* hexagonal La₂O₃, Si–O complex (Si(La)–Oᵢ), charge 0, spin 1/2, about C1 symmetry, nucleus: Si with 4 O at 1.65 to 1.66 Å, part of the defect, 3.07 Å from the atom with the most spin: PBEsol on HSE06 geometries (remark: this charge is never the stable one; the isotropic part lacks core polarization) ²⁹Si isotropic hyperfine coupling constant 14.8 MHz, ²⁹Si dipolar hyperfine coupling T (A∥ = a_iso + 2T) -0.53 MHz